Computed values

- cubic VZn3 (No. 221), -3% biaxial strain in the (001) plane: WC lowest Γ-point phonon frequency excluding acoustic modes (imaginary reported as negative) 187.5 1/cm
- gahnite (Al2O4Zn), +3% biaxial strain in the (001) plane: DFT (PBE) lowest Γ-point phonon frequency excluding acoustic modes (imaginary reported as negative) 173.0 1/cm, average electronic part of the relative permittivity 3.509, static refractive index n(0) averaged over directions 1.873, signed birefringence (n_ε − n_ω) -0.027 [lab value: unstrained Al2O4Zn (spinel, Fd-3m): refractive index = 1.805 (at 589 nm)]
- tetragonal Ba2HfO6Pb (No. 87): SevenNet-l3i5 (machine-learned potential) lowest Γ-point phonon frequency excluding acoustic modes (imaginary reported as negative) 14.46 1/cm
- BN, sheet: PET-OMAD-S (machine-learned potential) lowest Γ-point phonon frequency excluding acoustic modes (imaginary reported as negative) 764.7 1/cm
- rhombohedral ClNSr2 (No. 166): DFT (PBE) lowest Γ-point phonon frequency excluding acoustic modes (imaginary reported as negative) 101.9 1/cm, average electronic part of the relative permittivity 4.677, static refractive index n(0) averaged over directions 2.163
- orthorhombic As2I2NbSb (No. 44): PET-OMAD-S (machine-learned potential) lowest Γ-point phonon frequency excluding acoustic modes (imaginary reported as negative) 41.63 1/cm
- monoclinic AsGa3PSb (No. 8): PET-OMat-S+D3(BJ) (machine-learned potential) lowest Γ-point phonon frequency excluding acoustic modes (imaginary reported as negative) 43.22 1/cm
- rhombohedral MgO2Zn (No. 160): DFT (PBEsol) lowest Γ-point phonon frequency excluding acoustic modes (imaginary reported as negative) 117.1 1/cm, average electronic part of the relative permittivity 3.867, static refractive index n(0) averaged over directions 1.967
- monoclinic HfPtS2Se2 (No. 6), -3% uniaxial strain along [010]: SevenNet-0+D3(BJ) (machine-learned potential) lowest Γ-point phonon frequency excluding acoustic modes (imaginary reported as negative) 42.89 1/cm
- α-MoSi2 (No. 139), +1.5% biaxial strain in the (110) plane: DFT (PBE) lowest Γ-point phonon frequency excluding acoustic modes (imaginary reported as negative) 239.9 1/cm
- Janus SSeSn (No. 156): PBE+D3(BJ) lowest Γ-point phonon frequency excluding acoustic modes (imaginary reported as negative) 142.6 1/cm
- rhombohedral Cl2CsNa (No. 166): RPBE lowest Γ-point phonon frequency excluding acoustic modes (imaginary reported as negative) 53.87 1/cm
- L1₂-ordered AgPt3: PET-OMat-S (machine-learned potential) lowest Γ-point phonon frequency excluding acoustic modes (imaginary reported as negative) 109.7 1/cm
- trigonal Al3As2Sb (No. 156), +1% biaxial strain in the (0001) plane: SevenNet-0+D3(BJ) (machine-learned potential) lowest Γ-point phonon frequency excluding acoustic modes (imaginary reported as negative) 28.30 1/cm
- monoclinic AlGaIn4P6 (No. 8): PET-OMAD-S (machine-learned potential) lowest Γ-point phonon frequency excluding acoustic modes (imaginary reported as negative) 53.12 1/cm
- rhombohedral BiSbSe3 (No. 160): PBE+D3(BJ) lowest Γ-point phonon frequency excluding acoustic modes (imaginary reported as negative) 48.47 1/cm